- diamond-cubic germanium, Ru hopping between interstitial positions, neutral charge state, unpaired electrons: 2: HSE06 migration barrier in all three dimensions 0.53 eV
- cubic Se7 Te1 Zn8 [No. 216], point defect Se_i: HSE06 (remark: further charges may be stable) (2+/0) level relative to the valence band maximum 0.20 eV, (2+/0) level's depth below the conduction band minimum 1.87 eV
- C19H13BrO3S [P-1]: r2SCAN+rVV10 energy above hull (E_hull) 237 meV/atom, cohesive energy (E_coh) 5.24 eV per atom, crystal density 1.79 g/cm3
- orthorhombic Au1 Ba1 S3 Y1 [No. 63], point defect V_S, Wyckoff position 8f (0, 0.37, 0.55), at the chemical potential limit most favorable to the defect: r2SCAN with HSE06 band edges (remark: further charges may be stable; By its imaginary polar vibration the perfect crystal would distort at 0 K, and these numbers are for the undistorted form) formation energy at the VBM for charge state +2 0.40 eV, formation energy at the VBM for charge state +1 1.15 eV, formation energy at the VBM for charge state 0 1.60 eV
- Cu2ZnGeS3.583Se0.417 [No. 121], random substitutional alloy: HSE06 calculated bandgap bowing coefficient b 0.14 eV
- CaAgP [P-62m], Si on P's site, site 1a at 0 0 0: r2SCAN with HSE06 band edges acceptor ionization energy (0/-) 0.02 eV, (0/-) level's depth below the conduction band minimum 0.13 eV
- monoclinic Se1 Te1 Zn2 [No. 8], point defect V_Zn, Wyckoff position 2a at (0, 0, 0), chemical potentials most favourable to the defect: r2SCAN+rVV10 with HSE06 band edges (remark: further charges may be stable) formation energy at the VBM for charge state +3 2.95 eV, formation energy at the VBM for charge state +2 2.63 eV, formation energy at the VBM for charge state 0 2.39 eV, formation energy at the VBM for charge state -2 2.84 eV
- Pr(HF)(BF4)2F [P21/m], (001) surface, ending in 2 F (out of HF3) over B, F, F, HF (out of HF3) and F, from the bulk band edges: r²SCAN (remark: 4f levels left out) electron affinity χ 3.72 eV